First-principles data

compound, symmetry, system, method, remark, result
LaRb2CsI6, R3, -, DFT (r2SCAN), doubtful: two programs disagree under PBEsol, calculated band gap 3.71 eV
InCuLa, P63/mmc, -, AM05, -, density of states within about 0.2 eV of the Fermi level 0.817 states/eV per atom
Ti3S2Se4, P3m1, on the lattice of Zr3S2Se4, rVV10, -, lowest optical phonon at the zone centre (negative if imaginary) -74.85 cm⁻¹
Cd3ZnSb4P4, P1, -, DFT-PBEsol, -, shear modulus (Hill average) 21.33 GPa; Young's modulus (Hill average) 54.39 GPa; highest zone-centre vibration of the computed cell 418.0 cm⁻¹; energy of mixing from CdSbP and ZnSbP in the C2 structure -0.153 meV/atom; Poisson's ratio (Hill average) 0.275; longitudinal speed of sound in a polycrystal 3.476 km/s
Au9PtNi2, C2/m, -, hybrid DFT (HSE06), doubtful, spin polarisation near the Fermi level -7.66 %; largest spin moment on one atom 1.029 μB
NbY2KO6, C2/m, -, DFT-PBEsol, -, lowest optical phonon at the zone centre (negative if imaginary) 97.91 cm⁻¹; mean electronic relative permittivity 4.150; long-wavelength refractive index (mean over directions) 2.037
Bi2TaNbO8, P2, -, DD-r2SCANH+SOC, -, calculated band gap 3.48 eV
Zn3S2Te, I-4m2, -, PET-OMat-S (machine-learned potential), -, lowest optical phonon at the zone centre (negative if imaginary) 55.43 cm⁻¹; mean lattice thermal conductivity at 300 K 9.028 W/(m K); lattice thermal conductivity across the c axis at 300 K 10.08 W/(m K); mean lattice thermal conductivity at 300 K with a single isotope of each element 9.366 W/(m K)
ZrPb3O8, C222, -, DFT (r2SCAN), doubtful: the cell and its end members may not have kept one structure, energy of mixing from PbO2 and ZrO2 in the I41/amd structure 16.42 meV/atom
Ga7P3As2Sb2, R3m, -, optB86b-vdW, doubtful: it includes the strain energy of another functional's geometry, energy of formation -0.24 eV/atom
Co3MoTi4, P4/mmm, -, HSE12, -, density of states within about 0.2 eV of the Fermi level 0.552 states/eV per atom
Rb3KH4Po4, Imm2, -, DFT-PBEsol, -, volume 31.9 Å³/atom
Hg4MgS4Se, R3m, +1.6% isotropic strain within the (0001) plane, hybrid DFT (HSE06), -, calculated band gap 0.73 eV
Ir3Au, R-3m, +2% biaxial strain in the (0001) plane, AM05, -, density of states within about 0.2 eV of the Fermi level 0.963 states/eV per atom; mean Fermi velocity 5.001 10⁵ m/s
PdLa3Ba, Pm-3m, -, DFT (r2SCAN), -, density 5.319 g/cm³; mean distance to the nearest neighbour 3.199 Å; lattice constant a 5.908 Å; mean distance from the La site to its 2 nearest neighbours 2.954 Å
Sn2ZrS5Se, P3m1, -, sX-LDA, -, calculated smallest direct gap 1.649 eV; hole mass (harmonic mean over directions) 0.638 m_e
Rb2Li2MgZnSe4, C222, -, MACE-MPA-0 (machine-learned potential), -, volume 26.5 Å³/atom
Nb2Ge, P4/nmm, -, hybrid DFT (HSE06), -, density of states within about 0.2 eV of the Fermi level 0.406 states/eV per atom
inverse perovskite InSc3N, -, -, AM05+U, -, calculated band gap 0.00 eV
ZnTi4, I4/mmm, -2.4% isotropic strain within the (100) plane, hybrid DFT (HSE06), without LO-TO splitting, top optical phonon 291 cm-1
ZrTa3Nb4, P4/mmm, -, PET-OMat-S (machine-learned potential), -, volume 18.7 Å³/atom
AlMo, Pmma, lattice parameters set to MoPt values, HISS, -, calculated band gap 0.00 eV
PdOsP, F-43m, -, hybrid DFT (HSE06), -, energy of formation -0.29 eV/atom
IrNb8, I4/mmm, -, DFT-PBEsol, -, volume 17.0 Å³/atom
SnWS2Te2, C2, -, DFT-PBEsol, -, energy of formation -0.11 eV/atom
NaLiTa2S4, P-3m1, -1% biaxial strain in the (0001) plane, PET-OMAD-S (machine-learned potential), -, "energy relative to the unstrained cell 2.315 meV/atom; mean in-plane stress, positive in tension -2.294 GPa"
Au6PdCd, I4/mmm, under 4 GPa, rVV10, doubtful, density of states within about 0.2 eV of the Fermi level 0.320 states/eV per atom
AgCsH2I4, I422, lattice parameters set to CsKH2I4 values, DFT (r2SCAN), -, lowest optical phonon at the zone centre (negative if imaginary) -69.42 cm⁻¹; mean electronic relative permittivity 3.951; long-wavelength refractive index (mean over directions) 1.988
IrKTe2, P-3m1, -, r2SCAN+D3(BJ)-ATM, -, mean electron mass 0.31 m_e
ScY3Mg2, P4/mmm, -, DFT (r2SCAN), -, volume 28.3 Å³/atom
zinc blende GaSb, F-43m, sheared by +0.75% between the [110] and [001] axes, DFT (r2SCAN), -, mean distance to the nearest neighbour 2.652 Å; shortest distance from Sb to its first shell of neighbours 2.652 Å; longest distance from Sb to its first shell of neighbours 2.660 Å
In3TlBa4Sb4, Cm, -, DFT (LDA), doubtful: it includes the strain energy of another functional's geometry, energy of formation -0.71 eV/atom